DFT results

| crystal | symmetry | system | functional | remark | result |
|---|---|---|---|---|---|
| BaAg$_2$Si$_2$ | I4/mmm | +1% biaxial strain in the (110) plane | r²SCAN+SOC | - | V/N 22.0 Å^3/atom |
| Ba$_2$IrNiO$_6$ | Fm$\bar{3}$m | +3% biaxial strain in the (001) plane | HSE06 hybrid DFT | without LO-TO splitting | highest-frequency Γ mode without LO–TO splitting 757 cm⁻¹ |
| ScIn$_2$AuO$_6$ | P$\bar{1}$ | - | DFT-LDA | doubtful: it includes the strain energy of another functional's geometry | ΔE$_{mix}$ vs. P$\bar{1}$ Sc$_3$AuO$_6$ and P$\bar{1}$ In$_3$AuO$_6$ 31.47 meV atom⁻¹ |
| Hf10PbSi | C2/m | - | r2SCAN meta-GGA | - | lowest ω$_{opt}$(Γ) (< 0 if imaginary) 41.42 cm⁻¹ |
| L10 VPt | - | +2% biaxial strain in the (001) plane | HSE12s+SOC | without LO-TO splitting | highest-frequency Γ mode without LO–TO splitting 245 cm⁻¹ |
| In$_5$GaAs$_4$Sb$_2$ | C222 | - | DFT (PBEsol) | - | ΔE$_f$ -0.14 eV atom⁻¹ |
| PbO$_2$ | C2/m | at 3 GPa | HSE06 hybrid DFT | - | calculated direct gap E$_g$,dir 1.025 eV |
| K$_4$CdBi$_2$ | R$\bar{3}$m | - | DFT (PBEsol) | - | average electron effective mass 0.17 m0 |